## NbSe$_{2}$I$_{2}$ (C2/m)
r²SCAN+rVV10 results
hole effective mass in the heaviest direction: 6.84 m_0
energy separation to the next band at the valence band maximum: 0.74 eV
minimum energy separation to the next conduction band for states near the CBM: 0.49 eV
smallest separation ΔE$_{min}$ to the next band for near-edge hole states: 0.53 eV
energy of the lowest opposite-spin conduction state above the conduction band minimum: 0.00 eV
splitting between the spin-up and spin-down valence band maxima: 0.00 eV

## Zr$_{4}$PSBr$_{4}$ (Pm)
a sum over the Fermi surface (r²SCAN on LDA's structure, without spin-orbit coupling) results
⟨ħω_p⟩: 3.78 eV
ω$_{p}$ (maximum over directions): 4.65 eV
root-mean-square band velocity at E$_{F}$: 6.72 10⁵ m/s
electron mean free path–resistivity product λρ_0: 24.4 10⁻¹⁶ Ω m²
ρ$_{0λ}$ along the optimal transport axis: 15.9 10⁻¹⁶ Ω m²
spin polarization of the current (negative for minority spin): 0.0 %

## Li3AgS2 (Ibam), gap: HSE06, wavelength: 589, thickness: 500
r²SCAN+rVV10 results
calculated Kane energy E$_{P}$ of the lowest direct interband transition: 0.47 eV

## MnIrS4 (P21/c)
r²SCAN results
ΔE$_{f}$: -0.54 eV per atom